Computed values

compound, space group, system, functional, remark, result
Ta at the (11-21)[1-100] symmetric tilt grain boundary in hcp Ru, -, 1.19 solute atoms per nm², DFT (r2SCAN), this method missed its lab check, "segregation energy at the most stable site, relative to the most stable site in bulk Ru (negative = bound) -0.34 eV"
amorphous In-Ga-Zn-O (In:Ga:Zn = 4:2:3), -, "In atom (bonded to 5 O; 3.39 Å from the defect) at interstitial H (charge +1; as a hydroxyl; nearest metals Ga at 2.4 Å, Zn at 2.5 Å, In at 2.5 Å, Zn at 2.7 Å and In at 2.7 Å)", LAK on r2SCAN geometries, "such values missed their lab check, which had only other elements; a learned potential made the glass", C_Q(¹¹⁵In) 203 MHz
interstitial H at the Σ5 (310)[001] symmetric tilt grain boundary in CsCl-type IrAl, -, one solute atom per 0.85 nm², DFT (PBEsol), not checked against measurements, "Δ(2γ_int) per solute atom in the Rice-Wang model, solute at its most stable site on either fracture surface (negative = embrittling) -0.87 eV"
gas-phase dissociative ionization e⁻ + B(allyl)Cl2 → BCl2⁺ + allyl + 2 e⁻, -, -, r2SCAN-D4//ωB97X-D3(BJ), not checked against measurements, "Eth (thermochemical, 0 K) 10.85 eV"
gas-phase dissociation ReO2Me → Re(O)Me + O, -, -, r2SCAN-D4//ωB97X-D3(BJ), not checked against measurements, "bond strength (BDE, 0 K) 7.10 eV"
MgSiO3 in non-crystalline form, -, "reaction Mg-O + HF → Mg-F + H-O of one molecule with one Mg-O bond, at one 2.03 Å bond picked for a low transition state, with the attacked Mg bonded to 5 O, and the leaving O to 1 Si and 2 Mg at angles of 132° and 134° to the bond", r2SCAN+rVV10, a learned potential made the glass; other bonds change too; the molecule falls apart with no barrier; the attacked bond doesn't fully break, reaction-energy zero-point correction ΔZPE (free gas and pristine glass as reference) 0.12 eV
CH2NH adsorbed on Ni-terminated δ-Ni2Si(100) (axes b < a < c), -, -, RPBE//rev-vdW-DF2, the same calculation in rev-vdW-DF2 missed its lab check on binding energies, "G_ads (harmonic), 10 Pa, 200 °C 0.53 eV; G_ads (harmonic), 10 Pa, 300 °C 0.80 eV; G_ads (harmonic), 10 Pa, 400 °C 1.07 eV"
rock-salt Ga0.75Sc0.25N doped with 2.08 at.% In (cation basis), -, "stress-free, one quasi-random Ga35Sc12InN48 cell", r2SCAN+rVV10, not checked against measurements, a-axis lattice parameter 4.299 Å
low-density amorphous InGaZnO4 (5.53 g/cm³), -, metal with a share of the trapped electrons at interstitial H (charge -1; with two electrons trapped on metals), DFT (r2SCAN), such values missed their lab check; a learned potential made the glass; most sites may ionize in a larger cell; some sites include a lasting rearrangement of the glass; most sites are probably less stable than at charge +1, average absolute value of e²qQ/h (C_Q) for ⁶⁷Zn at 8 such sites occupied by zinc 24.4 MHz; lower end of the range of ⁶⁷Zn C_Q magnitudes across 8 sites occupied by zinc 19.3 MHz; ⁶⁷Zn C_Q magnitude (max of 8 Zn sites) 30.7 MHz; 1σ variation over 8 Zn sites in the unsigned ⁶⁷Zn NMR quadrupolar coupling C_Q 4.9 MHz
cubic Y2O3, -, "V_Y center, charge -2, spin 1/2, on the Y site with 6 O at a mean 2.28 Å, about C1 symmetry, nucleus: Y with 6 O at 2.24 to 2.30 Å, 4.37 Å from the atom with the most spin", hybrid DFT (HSE06), this charge is never the stable one, Voronoi spin population of the atom 0.001 electrons; PAW-sphere p spin population of the atom 0.001 electrons
monoclinic ZrO2, P21/c, Ca_Zr center, DD-RSH-CAM, this charge state isn't settled, "closest calcium–oxygen distance, charge state -2 2.21 Å; Ca displacement from the ideal lattice site, charge state -2 0.07 Å"
gas-phase reaction Zr(NMe2)3(NEtMe) → ZrH(NMe2)3 + MeN=CHMe, -, -, PBE0-D3(BJ), not checked against measurements; the saddle lies below the separated products, "ΔH‡ (298 K), one step 163.5 kJ/mol; one-step activation entropy at 298 K and 1 bar -14 J/(mol K)"